Simulation summary

Ir4Cu5Al3 (space group P3m1) / HSE06 hybrid DFT / formation energy from the elements -0.30 eV/atom
MgBi2O6 (space group P42/mnm) / SevenNet-l3i5 (machine-learned potential) / formation energy from the elements -1.24 eV/atom
MnFePtNi9 (space group P4mm) / r2SCAN meta-GGA (remark: doubtful: it includes the strain energy of another functional's geometry) / formation energy from the elements -0.13 eV/atom
Y5N (space group R-3m) / r2SCAN meta-GGA / formation energy from the elements -0.59 eV/atom
HfFeGa2 (space group Cmcm) / SevenNet-0 (machine-learned potential) / formation energy from the elements -0.39 eV/atom
MgZn5Se4Te2 (space group P31m) / r2SCAN+D3(BJ) (remark: doubtful: it includes the strain energy of another functional's geometry) / formation energy from the elements -0.82 eV/atom
Al7N5P2 (space group R3m) / optPBE-vdW (remark: doubtful: it includes the strain energy of another functional's geometry) / formation energy from the elements -1.05 eV/atom
YSeCl (space group Pmmn) / RPA@r2SCAN / formation energy from the elements -2.35 eV/atom
LaAlB2O6 (space group R-3) / r2SCAN meta-GGA / formation energy from the elements -3.20 eV/atom
Hf2Ti2NbN5 (space group R-3m) / r2SCAN meta-GGA / formation energy from the elements -1.75 eV/atom
Ga2Al2NP3 (space group Cm) / DFT (PBEsol) / formation energy from the elements -0.51 eV/atom
Zr4RhCo (space group I422) / N12 / formation energy from the elements -0.43 eV/atom